Crystal; Case; Method; Remark; Result
bare GaN(10-10); "F atom (in C5HF6O2; bonded to C, and to Ga of the surface) of reacted hexafluoroacetylacetone (enol) (split into C5HF6O2 (on Ga and N) and H (on N)), coverage 1.01 per nm²"; r2SCAN on r2SCAN+rVV10 geometries; other products may be lower; "Bader charge of F (ground state) -0.65 e; Bader charge of F (with the core hole, counting its charge) 0.02 e; adsorbate's gain of Bader electrons with the core hole (which overstates the charge transfer) 0.16"
zircon (O4SiZr); H-H pair (H_i–H_i), spin-1/2 center with charge -1 and roughly C1 symmetry; HSE06; this charge is never the stable one; "net spin on all the H atoms 0.10 electrons; net spin on all the O atoms 0.17 electrons; net spin on all the Si atoms 0.02 electrons; net spin on all the Zr atoms 0.71 electrons"